Calculated properties

PET-MAD-S 1.6 (machine-learned potential) predicts that Al3NPSb [Cm] (+1.5% uniaxial strain along [100], other dimensions held) has an E_strain of 2.438 meV atom⁻¹ and a uniaxial tensile stress (negative in compression) of 2.785 GPa.